First-principles data

- tungsten mononitride (Pm-3m, cubic), C bound to the N vacancy, C adjacent to 4 W: r²SCAN Bader charge of C -1.41 e, Bader volume of C 11.0 Å³
- low-cristobalite SiO2 (101) facet terminated by single silanols at 4.9/nm², C atom (in C6H18SbSi2Sn; bonded to 3 H and Si; one of 6 alike) of the adsorbed product of the step O-SnCl* + Sb(SiMe3)3 → O-Sn(Sb(SiMe3)2)* + SiMe3Cl (earlier: SnCl2 binds at O-H and loses Cl as HCl), at a coverage of 0.61/nm²: r²SCAN on r²SCAN+rVV10 geometries (remark: the product may have lower forms) Bader charge of C (ground state) -0.71 e, range of the initial-state C 1s shifts over the like atoms (highest less lowest) 0.31 eV
- 4H-SiC (P63mc), N on C's site next to Ti on Si's site, 4H polytype, charge +1, on the C site with 4 Si at 1.88 to 1.90 Å and the Si site with 4 C at 1.88 to 1.89 Å, atom: C with 3 Si at 1.87 to 1.88 Å and 1 Ti at 1.98 Å, 2.0 Å from the defect: r²SCAN Bader charge of C (ground state) -2.47 e, change in the Bader charge of C (from the perfect crystal) 0.26 e
- fluorinated ZnO(10-10) (wurtzite) with F at 11.9 per nm², C atom (bonded to 3 F and C; one of 2 alike) of intact adsorbed hexafluoroacetylacetone (enol), at a coverage of 0.75/nm²: r²SCAN on r²SCAN+rVV10 geometries (remark: the surface is metastable, as it has a lower form; at best metastable, as a reacted form is lower; a bond of the surface opens) Bader charge of C (ground state) 1.90 e, Bader charge of C (with the core hole, counting its charge) 0.92 e, adsorbate's gain of Bader electrons with the core hole (which overstates the charge transfer) 0.09, range of the initial-state C 1s shifts over the like atoms (highest less lowest) 0.07 eV
- clean monoclinic HfO2(001) surface, C atom (in C2H5O; bonded to 3 H and C) of reacted Si(OEt)4 (split into C6H15O3Si (on Hf and O) and C2H5O (on Hf)), at a coverage of 0.95/nm²: r²SCAN on r²SCAN+rVV10 geometries (remark: the surface is metastable, as it has a lower form; other products may be lower) Bader charge of C (ground state) -0.04 e, Bader charge of C (with the core hole, counting its charge) -1.14 e, adsorbate's gain of Bader electrons with the core hole (which overstates the charge transfer) 0.15
- bare TiN(100), C atom (bonded to 3 H, and to Ti of the surface) of intact adsorbed CH3, coverage 0.86 per nm²: r²SCAN on r²SCAN+rVV10 geometries (remark: the hole is probably overscreened in this small cell) Bader charge of C (with the core hole, counting its charge) -1.19 e, adsorbate's gain of Bader electrons with the core hole (which overstates the charge transfer) 0.42
- clean monoclinic ZrO2(-111) surface, C atom (in C2H6N; bonded to 3 H and N; C-N 1.43 Å) of the adsorbed product of the step Hf(NMe2)3* → Hf(NMe2)2* + NMe2* (earlier: Hf(NMe2)4 dissociates at its bond to NMe2), at a coverage of 0.75/nm²: r²SCAN on r²SCAN+rVV10 geometries (remark: the product may have lower forms) Bader charge of C (ground state) 0.44 e, Bader charge of C (with the core hole, counting its charge) -0.76 e, adsorbate's gain of Bader electrons with the core hole (which overstates the charge transfer) 0.25
- pentatitanium trisilicide (P6_3/mcm, hexagonal), C bound to the Ti vacancy, energetically most favorable Ti site, C adjacent to 5 Ti: r²SCAN Bader charge of C -1.76 e, Bader volume of C 14.6 Å³